First-principles data

PBE predicts that Cu3VSe4 (space group P-43m, #215) has a directionally averaged hole effective mass (harmonic mean) of 0.629 m0.

GLLB-SC predicts that MgZn2O3 (space group I-4m2, #119) (ε = +4.5% along [001], all other strain components zero) has a directionally averaged hole effective mass (harmonic mean) of 0.844 m0.

GFN1-xTB (tight binding) predicts that B2NP (space group P-4m2, #115) (ε_biax = -1% in the (001) plane) has a directionally averaged hole effective mass (harmonic mean) of 0.434 m0, an elastic strain energy of 2.802 meV/atom and an average in-plane normal stress (+ tensile, − compressive) of -5.208 GPa.

PBEsol predicts that Cs2SeCl6 (space group Fm-3m, #225) has a directionally averaged hole effective mass (harmonic mean) of 2.331 m0.